DFT results

| formula | symmetry | system | theory | surface energy γ [J m⁻²] |
|---|---|---|---|---|
| Ti2Mo3N6 (11-20) | #193 | - | r2SCAN | 2.04 |
| In2SnO5 | C2/c | (31-4) surface | r2SCAN | 1.23 |